Simulation summary

We ran r²SCAN on polar orthorhombic (Pca21) HfO2 ((011) film at -2% biaxial strain, single domain, axis 1 the long one and 3 along the polarization as counted from fluorite) (remark: not checked against measurements) and found that its C44 is 97 GPa, its C55 is 105 GPa and its C66 is 150 GPa. When the gas-phase dissociation HfCl4(NCMe)⁺ → HfCl4⁺ + MeCN (NCMe: acetonitrile) is calculated with ωB97M-V//ωB97X-D3(BJ) (remark: not checked against measurements), the energy change on dissociation at 0 K is 2.51 eV.